Computed values

germanium (111) surface, fully hydrogen-terminated with one H per top Ge atom, after adsorbing 6.4 H per nm², removal of one surface atom as GeH4(g), 1.25 nm² cell by RPBE//r²SCAN+rVV10 (remark: not checked against measurements; a rebuilt layer, which a real surface needn't reach; an upper bound) => removal energy (at the easiest site found, with any ligands taken from the surface) 0.43 eV